Computed values

A W substitutional on Ti (W_Ti) in A15 Ti₃Ir (on 1 of 24 sublattice sites) was studied in r2SCAN, where its cell parameter a equals 4.997 Å, its average of the 14 shortest interatomic distances from the doping site equals 2.898 Å and its ΔV/V (per-atom volumes) equals -0.164 %. Within r2SCAN, a Pb substitutional on In (Pb_In) in indium monosulfide (InS) (Pnnm, No. 58) (on 1 of 16 sublattice sites) is found to have a cell parameter a of 4.565 Å, a unit-cell parameter b of 10.85 Å, a lattice parameter c of 3.981 Å, an average of the 4 shortest interatomic distances from the doping site of 2.790 Å and a ΔV/V (per-atom volumes) of -0.676 %. Within r2SCAN, a Zr substitutional on Hf (Zr_Hf) in ordered HfAs₀.₅P₀.₅ (R3̄m, No. 166) (on 1 of 32 sublattice sites) is found to have a cell parameter a of 3.741 Å, a lattice parameter c of 18.60 Å, an average of the 6 shortest interatomic distances from the doping site of 2.679 Å and a ΔV/V (per-atom volumes) of 0.102 %. Within r2SCAN, a Se substitutional on S (Se_S) in Sc₂InS₄ (I4₁/amd, No. 141) (on 1 of 16 sublattice sites) is found to have a cell parameter a of 7.668 Å, a lattice parameter c of 10.85 Å, an average of the 4 shortest interatomic distances from the doping site of 2.687 Å and a ΔV/V (per-atom volumes) of 1.149 %. A Bi substitutional on Se (Bi_Se) in MgZn₅S₅Se (P3m1, No. 156) (on 1 of 4 sublattice sites) was studied in r2SCAN, where its cell parameter a equals 3.879 Å, its lattice parameter c equals 19.21 Å, its average of the 4 shortest interatomic distances from the doping site equals 2.606 Å and its ΔV/V (per-atom volumes) equals 1.359 %. Within r2SCAN, ScCu₅ (P6/mmm, No. 191) is found to have a cell parameter a of 4.838 Å and a lattice parameter c of 4.046 Å. Te substituting for Zn in ilmenite-type ZnSnO3 (R-3) (1 in 8) was studied in HSE06, where its cell parameter a equals 5.365 Å, its lattice parameter c equals 14.44 Å, its average of the 6 shortest interatomic distances from the doping site equals 2.164 Å and its ΔV/V (per-atom volumes) equals 5.047 %. Within r2SCAN, Ge₃C (Imm2, No. 44) is found to have a cell parameter a of 3.634 Å, a unit-cell parameter b of 11.97 Å, a lattice parameter c of 6.336 Å, a calculated density of 5.541 g/cm³, a mean nearest-neighbor separation of 2.060 Å and a shortest interatomic contact of 1.628 Å. Within r2SCAN, a F substitutional on N (F_N) (site 1 of 2) in Ti₄CN₃ (Cmmm, No. 65) (dopant: F, 16.7%) is found to have a cell parameter a of 6.083 Å, a unit-cell parameter b of 8.606 Å, a lattice parameter c of 3.037 Å, an average of the 6 shortest interatomic distances from the doping site of 2.295 Å and a ΔV/V (per-atom volumes) of 2.694 %. As substituting for Sb in EuMg2Sb2 (P-3m1) (25% As) was studied in PBEsol, where its cell parameter a equals 4.595 Å, its lattice parameter c equals 7.403 Å, its average of the 7 shortest interatomic distances from the doping site equals 2.912 Å and its ΔV/V (per-atom volumes) equals -4.462 %. Co₂FeSi (Fm3̄m, No. 225) was studied in PBEsol, where its cell parameter a equals 5.544 Å, its calculated density equals 7.864 g/cm³, its mean nearest-neighbor separation equals 2.401 Å and its average bond length from Si to its 8 closest atoms equals 2.401 Å. In experiments on it, a = 5.64 Å (298 K). Sb substituting for Si (site 1 of 4) in HfW2TiSi4 (Pm) (1 in 16) was studied in r2SCAN, where its cell parameter a equals 4.896 Å, its unit-cell parameter b equals 4.074 Å, its lattice parameter c equals 6.156 Å, its average of the 10 shortest interatomic distances from the doping site equals 2.767 Å and its ΔV/V (per-atom volumes) equals 2.232 %. A Si substitutional on N (Si_N) (site 3 of 6) in ordered Sc₀.₅Al₀.₅N (Pm, No. 6) (on 1 of 12 sublattice sites) was studied in r2SCAN, where its cell parameter a equals 5.295 Å, its unit-cell parameter b equals 3.183 Å, its lattice parameter c equals 7.664 Å, its average of the 6 shortest interatomic distances from the doping site equals 2.392 Å and its ΔV/V (per-atom volumes) equals 9.242 %. A Se substitutional on P (Se_P) in BaGaP₂O₈ (C2/m, No. 12) (on 1 of 8 sublattice sites) was studied in r2SCAN, where its cell parameter a equals 8.135 Å, its unit-cell parameter b equals 5.201 Å, its lattice parameter c equals 7.778 Å, its average of the 4 shortest interatomic distances from the doping site equals 1.641 Å and its ΔV/V (per-atom volumes) equals 0.872 %. PbCaZnS₃ (Cmcm, No. 63) was studied in r2SCAN, where its cell parameter a equals 3.939 Å, its unit-cell parameter b equals 13.26 Å, its lattice parameter c equals 10.77 Å, its calculated density equals 4.828 g/cm³, its mean nearest-neighbor separation equals 2.529 Å and its average bond length from Pb to its 6 closest atoms equals 3.045 Å. An In substitutional on Al (In_Al) in Ag₄Zn₂Al (Cmmm, No. 65) (on 1 of 4 sublattice sites) was studied in r2SCAN, where its cell parameter a equals 6.928 Å, its unit-cell parameter b equals 8.343 Å, its lattice parameter c equals 4.180 Å, its average of the 12 shortest interatomic distances from the doping site equals 2.871 Å and its ΔV/V (per-atom volumes) equals 1.759 %. Within r2SCAN, a Sn substitutional on Zr (Sn_Zr) in ZrTi₂TaN₄ (P2/m, No. 10) (on 1 of 4 sublattice sites) is found to have a cell parameter a of 5.362 Å, a unit-cell parameter b of 3.084 Å, a lattice parameter c of 5.365 Å, an average of the 6 shortest interatomic distances from the doping site of 2.184 Å and a ΔV/V (per-atom volumes) of 0.596 %. Within r2SCAN, a Ca substitutional on Y (Ca_Y) (18-fold site) in YPd₃AuB (P6/mmm, No. 191) (on 1 of 6 sublattice sites) is found to have a cell parameter a of 5.461 Å, a lattice parameter c of 7.580 Å, an average of the 18 shortest interatomic distances from the doping site of 3.126 Å and a ΔV/V (per-atom volumes) of 0.041 %. Zr₃Pd₄ (R3̄, No. 148) was studied in r2SCAN, where its cell parameter a equals 12.56 Å and its lattice parameter c equals 5.554 Å. A Zn substitutional on Ga (Zn_Ga) (site 1 of 3) in ordered In₀.₂₅Ga₀.₇₅S (R3m, No. 160) (on 1 of 12 sublattice sites) was studied in r²SCAN+D3(BJ), where its cell parameter a equals 3.673 Å, its lattice parameter c equals 46.38 Å, its average of the 4 shortest interatomic distances from the doping site equals 2.351 Å and its ΔV/V (per-atom volumes) equals -0.688 %. A Cu substitutional on Ti (Cu_Ti) in geikielite (magnesium metatitanate) (dopant: Cu, 12.5%) was studied in r2SCAN, where its cell parameter a equals 5.045 Å, its lattice parameter c equals 13.86 Å, its average of the 6 shortest interatomic distances from the doping site equals 1.960 Å and its ΔV/V (per-atom volumes) equals -0.484 %. Within r2SCAN, LaPt₄Zn (F4̄3m, No. 216) is found to have a cell parameter a of 7.614 Å. Within r2SCAN, Sc4Ir2In (R-3m) is found to have a cell parameter a of 4.664 Å and a lattice parameter c of 22.23 Å. A Ga substitutional on Cd (Ga_Cd) (site 3 of 3) in ordered Cd₀.₆Zn₀.₄Te (Cm, No. 8) (on 1 of 9 sublattice sites) was studied in PBEsol, where its cell parameter a equals 7.724 Å, its unit-cell parameter b equals 4.451 Å, its lattice parameter c equals 18.55 Å, its average of the 4 shortest interatomic distances from the doping site equals 2.726 Å and its ΔV/V (per-atom volumes) equals -0.200 %. Within r²SCAN+D3(BJ), V2Se3 (C2/m) is found to have a cell parameter a of 13.00 Å, a unit-cell parameter b of 3.197 Å and a lattice parameter c of 11.35 Å. A Ni substitutional on Nb (Ni_Nb) in 1T-niobium disulphide (on 1 of 9 sublattice sites) was studied in r²SCAN+D3(BJ), where its cell parameter a equals 3.382 Å, its lattice parameter c equals 5.786 Å, its average of the 6 shortest interatomic distances from the doping site equals 2.299 Å and its ΔV/V (per-atom volumes) equals -0.922 %. BeCu₂SiTe₄ (I4̄2m, No. 121) was studied in r2SCAN, where its cell parameter a equals 5.815 Å and its lattice parameter c equals 11.88 Å. Within HSE06, Ca5N2S2 (C2/m) is found to have a cell parameter a of 13.06 Å, a unit-cell parameter b of 4.603 Å, a lattice parameter c of 7.548 Å, a calculated density of 2.610 g/cm³, a mean nearest-neighbor separation of 2.478 Å and an average bond length from S to its 7 closest atoms of 2.893 Å. Within r2SCAN, Br substituting for Te in Li2PdTeO6 (R3) (1 in 4) is found to have a cell parameter a of 5.119 Å, a lattice parameter c of 14.20 Å, an average of the 6 shortest interatomic distances from the doping site of 1.933 Å and a ΔV/V (per-atom volumes) of -0.706 %. Within r2SCAN, an Au substitutional on Zr (Au_Zr) in AlB2-type zirconium diboride (on 1 of 8 sublattice sites) is found to have a cell parameter a of 3.154 Å, a lattice parameter c of 3.596 Å, an average of the 12 shortest interatomic distances from the doping site of 2.601 Å and a ΔV/V (per-atom volumes) of 0.426 %. Na₂RuF₆ (P3̄1m, No. 162) was studied in r2SCAN, where its cell parameter a equals 5.409 Å and its lattice parameter c equals 4.644 Å. Within r2SCAN, a Hg substitutional on Ga (Hg_Ga) in SrPtGa (P6₃/mmc, No. 194) (on 1 of 8 sublattice sites) is found to have a cell parameter a of 4.385 Å, a lattice parameter c of 8.741 Å, an average of the 3 shortest interatomic distances from the doping site of 2.726 Å and a ΔV/V (per-atom volumes) of 0.467 %.